crystal  symmetry  functional  result
monoclinic Na2NiPdF6 (sodium nickel palladium fluoride)  P21/c  r2SCAN+U  maximum on-site magnetic moment 1.71 Bohr magnetons; μ_0M 0.00 T; energy of the lowest non-ferromagnetic order relative to the ferromagnetic state -76 meV per magnetic atom
cubic Li2ZnH4 (lithium zinc hydride)  Fd-3m  PBE  V/N 8.7 Å^3/atom
triclinic BaAlSi5O2N7  P1  r2SCAN  calculated E_g^dir 4.90 eV
monoclinic Pb2ZnF6 (lead zinc fluoride)  P21/c  r2SCAN  magnetization M 0.00 Bohr magnetons per atom